Task: estimate the r2SCAN meta-GGA result for polar orthorhombic (Pca21) HfO2 with Sr on 3.12% of the cation sites and compensating vacancies on 1.56% of the O sites ((001) film at -1% biaxial strain, one quasi-random Hf31SrO63 cell, uniform polarization reversal through the tetragonal structure) (remark: not checked against measurements; the tetragonal structure is distorted).
Answer: polarisation switching barrier 73.8 meV per formula unit, reaction energy of polarization switching, E_final − E_initial, without dopant rearrangement 32.1 meV per formula unit and switched charge density along c divided by two (Ps) 50.6 μC/cm²

Task: estimate the ωB97M-V//ωB97X-D3(BJ) result for the gas-phase dissociative electron attachment e⁻ + SiH3(SiMe3) → SiH3 + SiMe3⁻ (remark: not checked against measurements).
Answer: minimum energy thermochemically required for the reaction at 0 K 2.49 eV

Task: estimate the detailed balance with unit sticking on optB88-vdW//rev-vdW-DF2 result for single-atom Cl adsorbate on the mixed Al+Sc termination of Al3Sc(111) (remark: the same calculation in rev-vdW-DF2 missed its lab check on binding energies).
Answer: log10 k_des (s⁻¹) at 200 °C -28.3, log10 k_des (s⁻¹) at 300 °C -20.9 and log10 k_des (s⁻¹) at 400 °C -15.8

Q: What does optB88-vdW//r2SCAN+rVV10 give for the reaction O-H* + MoCl5 → O-MoCl4* + HCl on a-SiO2 with a surface OH coverage of 4.1 per nm² (A = 1.45 nm² per cell) (remark: not checked against measurements; one patch of a glass that a learned potential made; the slab has a lower form)?
A: The energy of the adsorbed products relative to the separated reactants is -0.80 eV, the ΔE_rxn (separated reactants → separated products) is -0.40 eV, the energy of the separated products relative to the separated reactants, with surface annealing is -0.63 eV and the energy of desorption of the volatile product is 0.40 eV.

Q: What does r2SCAN meta-GGA give for a Ga atom (with a share of the trapped electrons; neighbours O at 1.86, 1.94 and 1.95 Å; nearest metal Ga at 2.53 Å; 1.42 Å from the defect) at an O vacancy holding one H (charge -1; as H on metal; the missing O was bonded to 3 Ga; nearest metals Ga at 1.4 Å, Ga at 1.6 Å, Ga at 2.2 Å, Ga at 3.4 Å and Zn at 3.4 Å) in amorphous Ga-Zn oxide (Ga:Zn = 2:1) (remark: not checked against measurements; a learned potential made the glass; metals trap two of the electrons, and in HSE06 such forms are almost never as stable as charge +1; without the cell's charged background, about 0.2 eV higher per unit of positive charge; with the core hole its sign may differ)?
A: The Ga 1s binding energy shift without final-state effects, relative to the Ga average in the defect-free film is -0.06 eV and the Ga 1s binding energy shift without final-state effects, relative to the same atom in the absence of the defect is -0.28 eV.

Task: estimate the r2SCAN+rVV10 result for diffusion of the Al self-interstitial along the coincidence interface of Al3Sc(111) with two sheets of graphene (matched at 3:16 surface cells, rotated by 30°, graphene strained by 1.8% and 1.8%) (remark: the same calculation in r2SCAN missed its lab check; an idealized interface).
Answer: migration barrier along [10-1] 0.44 eV, migration barrier along [-12-1] 0.44 eV, minimum migration barrier over directions, relative to the bulk value 0.37 eV and migration barrier in the easiest direction minus the bulk's, plus the segregation energy -2.35 eV

Task: estimate the rev-vdW-DF2 result for the reaction HCl* → Cl* + H* on Ni/Si-terminated NiSi(111) precovered with 2.6 Si per nm² (1.16 nm² cell).
Answer: dTS(Cl-H), breaking bond 1.50 Å, transition-state imaginary-mode wavenumber with immobile slab atoms, sign dropped 309 cm^-1, net QTAIM charge on the adsorbate in the transition state -0.27 e and ZPVE correction to the forward barrier height -0.07 eV

Task: estimate the DFT (PBEsol) result for the band of the rock of NH2 bonded to Si (3 modes per cell) at the reacting site after the step N-H* + Hf(MeCp)2Me(OMe) → N-Hf(MeCp)2(OMe)* + CH4 on β-phase Si3N4 (0001) surface with areal densities of 6.0 NH2/nm² and 6.0 NH/nm² (in-plane cell area of 1.5 nm²) (remark: not checked against measurements; the product may have lower forms).
Answer: out-of-plane IR intensity per cell 10 km/mol

Task: estimate the rev-vdW-DF2 result for Ir(CH2CHCH) adsorbed on Ir(111).
Answer: sum of net atomic Bader charges over the adsorbate 0.01 e, work function change upon adsorption at one adsorbate per 1.03 nm² -0.86 eV and largest harmonic frequency of the adsorbed species 3088 cm^-1

Q: What does vdW-DF2 give for CNMe adsorbed on bare Cu(111) (undissociated, 1.14 molecules/nm²)?
A: The shortest C-Cu bond length between adsorbate and surface is 1.93 Å.

Q: What does RPBE//rev-vdW-DF2 give for Pt(CH2)(CH3)(CO)2 dissociation into Pt(CH3)(CO)2 and CH2 on the Si-terminated (011) surface of PtSi (lattice axes b < a < c)?
A: The reaction barrier measured from the adsorbed reactant is 0.45 eV.

Task: estimate the r2SCAN+rVV10 result for the reaction O-H* + MoCl5 → O-MoCl4* + HCl on amorphous Si2N2O functionalized with NH2 at 1.7/nm², OH at 3.4/nm² and NH at 3.4/nm² (A = 1.18 nm² per cell) (remark: its edge-sharing tetrahedra may be unusually reactive; one patch of a glass that a learned potential made; the slab has a lower form).
Answer: length of the Mo-O bond created by the reaction, measured in the product 1.77 Å

Q: What does r2SCAN-D4//ωB97X-D3(BJ) give for the MoO2(N(CH3)2)F + SiH3F channel of the bimolecular gas-phase MoO2F2 + SiH3N(CH3)2 reaction (remark: not checked against measurements)?
A: The enthalpy of activation at 298 K (singlet pathway, from separated reactants) is -31.7 kJ/mol.

Task: estimate the HSE06 hybrid DFT result for monoclinic (P21/c) Hf0.5Zr0.5O2 with Al on 6.25% of the cation sites, Y on 6.25% of the cation sites and compensating vacancies on 3.12% of the O sites (stress-free, one quasi-random Hf14Zr14Al2Y2O62 cell).
Answer: average clamped static dielectric constant 17.7, smallest eigenvalue of the static εr tensor at zero strain change 15.7, intermediate principal static κ at fixed strain 18.2 and maximum principal value of the clamped static dielectric tensor (constant strain) 19.3

Task: estimate the scalar-relativistic r2SCAN result for an isolated pair of neutral Mn and Zn atoms (lowest electronic state found, relative to the separate atoms) (remark: not checked against measurements).
Answer: energy relative to the separated atoms at R = 2 Å 1.334 eV, energy relative to the separated atoms at R = 2.2 Å 0.603 eV, energy relative to the separated atoms at R = 2.4 Å 0.252 eV, energy relative to the separated atoms at R = 2.6 Å 0.008 eV and energy relative to the separated atoms at R = 2.8 Å -0.100 eV

Task: estimate the r2SCAN on r2SCAN+rVV10 geometries result for an O atom (bonded to H and C; donating an H bond to O) of intact adsorbed HCOOH on amorphous Al2O3 surface at a coverage of 7.2 OH per nm² (0.90 nm⁻² coverage) (remark: one small patch, and a learned potential made the glass; the surface is metastable, as it has a lower form; at best metastable, as a reacted form is lower; less sure, as electrons probably drifted into a level that the hole pulls down).
Answer: atoms-in-molecules (AIM) charge on O with the core vacancy present and its charge counted -0.71 e and increase in the adsorbate's Bader electron population with the core hole (an overestimate of the charge transfer) 0.16

Task: estimate the rev-vdW-DF2//PBE0-D3(BJ) result for the gas-phase reaction Al(CH3CH(CH2)CH3)2(iPr-amd) → Al(CH3CH(CH2)CH3)(iPr-amd)(CH3) + CH3CHCH2 (iPr-amd: N,N'-diisopropylacetamidinate) (remark: the same calculation in ωB97M-V missed its lab check on main-group barriers).
Answer: ΔH‡_298 (single step) 211.8 kJ/mol

Q: What does rev-vdW-DF2 give for the reaction Ta((CH3)3CNH)(NH2)* + H* → Ta(NH2)* + (CH3)3CNH2* on N-terminated ε-TaN(10-11) (remark: this method puts whole depositions too far uphill)?
A: The surface reaction energy ΔE, each adsorbate in its own cell is 1.14 eV.

Q: What does ωB97M-V/SMD//B3LYP-D4 with no outer waters give for the aqueous [Hf(SO4)(H2O)7]²⁺ ion (square antiprismatic, singlet, ligand bound by 1 sulfuryl O; ligand, in any protonation state: sulfate)?
A: The HOMO energy is -10.468 eV, the LUMO energy (may be a diffuse state) is 0.293 eV, the implicit solvation energy is -1252.6 kJ/mol and the dipole moment about the center of mass is 35.41 D.

Q: What does r2SCAN+rVV10 give for a 4-layer stack of InSe in AbbA BccB CaaC AbbA stacking (stacking listed bottom to top, anions in uppercase, under an out-of-plane electric field D/ε0, positive pointing up, fixed atomic positions, step = top minus bottom vacuum potential, excluding the drop of the applied field itself) (remark: not checked against measurements)?
A: The electrostatic potential difference at -2 V/nm (above minus below, excluding the applied field's own drop) is -5779.0 mV, the electrostatic potential difference at -1 V/nm (above minus below, excluding the applied field's own drop) is -2891.4 mV, the electrostatic potential difference at -0.4 V/nm (above minus below, excluding the applied field's own drop) is -1156.9 mV, the electrostatic potential difference at 0 V/nm (above minus below, excluding the applied field's own drop) is -1.8 mV, the electrostatic potential difference at 0.4 V/nm (above minus below, excluding the applied field's own drop) is 1153.3 mV and the electrostatic potential difference at 1 V/nm (above minus below, excluding the applied field's own drop) is 2887.3 mV.

Q: What does B2GP-PLYP-D3(BJ)//ωB97X-D3(BJ) give for the gas-phase dissociative ionization e⁻ + Co(tBu-dad) → Co + tBu-dad⁺ + 2 e⁻ (tBu-dad: 1,4-di-tert-butyl-1,4-diazabutadiene) (remark: not checked against measurements; a ground state's spin is unsure)?
A: The minimum energy thermochemically required for the reaction at 0 K is 10.46 eV.

Q: What does HSE06 (relaxed in HSE06) give for F on O's site in amorphous In-Ga oxide (In:Ga = 2:1) (remark: a learned potential made the glass; not checked against measurements; the sites that gave a value needn't be typical)?
A: The O vacancy filling energy standard deviation across sites (½F2 as the source, initial charge 0, final charge +1, Fermi energy at the CBM) is 0.24 eV and the O vacancy filling energy standard deviation across sites (½F2 as the source, initial charge +2, final charge +1, Fermi energy at the CBM) is 0.40 eV.

Task: estimate the HSE06 hybrid DFT result for an O vacancy with added F near the interface of amorphous HfO2 on amorphous InGaZnO4 (1.9 Å into the amorphous HfO2 from interface 1) (remark: one site in one model; includes a wider rearrangement of the stack; a lower structure may be missing; not checked against measurements).
Answer: energy released on binding a free F atom, with the Fermi level at the valence-band maximum of amorphous InGaZnO4 1.54 eV, energy released on binding a free F atom, with the Fermi level at mid-gap of amorphous InGaZnO4 2.85 eV and E_bind of F (isolated-atom reference, positive = stable against loss of the atom), EF at the amorphous InGaZnO4 CBM 4.16 eV

Q: What does RPBE//rev-vdW-DF2 give for the reaction Ru(C6H6)(chd)* → Ru(cyclo[CCHCHCHCHCH])(chd)* + H* on Ru(0001) precovered with 3.8 NH per nm² (1.59 nm² cell, chd: 1,3-cyclohexadiene)?
A: The transition-state destabilization relative to the clean surface, both energies referenced to the gas (positive = less stable) is 0.65 eV.

Task: estimate the HSE06 on r2SCAN geometries result for an In atom (bonded to 5 O at 2.12 to 2.19 Å) in amorphous In-Ga-Zn-O (In:Ga:Zn = 10:1:1) (no defects, quench #3) (remark: such values missed their lab check, which had only other elements; a learned potential made the glass).
Answer: C_Q(¹¹⁵In) 176 MHz

Task: estimate the PBE0-D3(BJ)//ωB97X-D3(BJ) result for the gas-phase dissociative electron attachment e⁻ + GaPhCl2 → GaCl2⁻ + Ph (remark: not checked against measurements).
Answer: minimum energy thermochemically required for the reaction at 0 K 0.57 eV

Task: estimate the HSE06 hybrid DFT result for Al on Zr's site in HfZrO4 (Pc) (polar orthorhombic phase, Hf and Zr in alternate (001) planes, charge +1, spin 1, about C1 symmetry, nucleus: O with 1 Al at 1.93 Å, 2 Hf at 2.13 to 2.42 Å and 1 Zr at 2.32 Å, 2.7 Å from the atom with the most spin) (remark: a lower, rearranged state exists).
Answer: principal component of A(¹⁷O) with the smallest absolute value 0.86 MHz, oxygen-17 hyperfine interaction tensor eigenvalue with the middle absolute value 1.35 MHz, ¹⁷O A-tensor eigenvalue of largest magnitude -9.05 MHz and core-polarization contribution to the ¹⁷O isotropic hyperfine coupling constant 2.84 MHz

Q: What does r2SCAN meta-GGA give for Pt replacing Nb (PtNb) in NbSi2 (P6222)?
A: The point-defect relaxation volume from a 243-site supercell calculation is -2.6 Å³, the shortest defect–Si distance is 2.63 Å and the Bader net charge of the platinum atom forming the defect is -1.06 e.

Task: estimate the ωB97M-V//ωB97X-D3(BJ) result for the gas-phase protolysis Pt(MeCp)(CH3)3 + HI → Pt(MeCp)(CH3)2I + CH4 (remark: this method missed its lab check on transition metals' reaction enthalpies).
Answer: enthalpy change of the reaction at 298 K -117.0 kJ/mol, free enthalpy of reaction ΔrG at 100 °C and 1 bar -109.2 kJ/mol, free enthalpy of reaction ΔrG at 200 °C and 1 bar -107.5 kJ/mol, free enthalpy of reaction ΔrG at 300 °C and 1 bar -105.6 kJ/mol and free enthalpy of reaction ΔrG at 400 °C and 1 bar -103.8 kJ/mol

Q: What does r2SCAN meta-GGA give for Cl on O's site in amorphous In-Zn oxide (In:Zn = 1:3) (at an O site originally bonded to Zn at 1.92 Å, Zn at 2.15 Å, In at 2.17 Å, In at 2.43 Å, Fermi level at the conduction band minimum, against ½Cl2 and ½O2) (remark: a learned potential made the glass; not checked against measurements; one site in one model)?
A: The charged-state formation energy (q = +1) is 1.29 eV.

Task: estimate the r2SCAN+rVV10 result for a shorted capacitor of polar (Pca21) ZrO2 (111) between Mo-ended MoN(0001) electrodes (6 cation planes thick, NiAs-type MoN strained to fit the film, abrupt single-domain model, polarization counted from cubic fluorite) (remark: not checked against measurements; the film became distorted at an interface).
Answer: through-thickness electric field in the film (positive along P, negative against it) -1.4 MV/cm

Task: estimate the r2SCAN ΔSCF on HSE06 geometries result for an In atom (bonded to 5 O at 2.05 to 2.18 Å; 2.5 Å from the defect's centre; 5.0 Å into the amorphous In3GaZn2O8 from the interface) at an O vacancy with added F (charge +1; 2.6 Å into the amorphous In3GaZn2O8 from the interface) in a stack of amorphous Al2O3/amorphous In3GaZn2O8 heterostructure (remark: atoms' shifts narrowly missed their lab check; one small model of the interface).
Answer: In 3d binding energy shift with respect to the same atom without the defect 0.43 eV